Calculated properties

1. SrCaAg2O4 (C2/m): PBEsol ΔE relative to the P-1 configuration 16.76 meV per atom
2. Sn2S3Se (No. 1): rev-vdW-DF2 ΔE relative to the P-1 configuration 1.958 meV per atom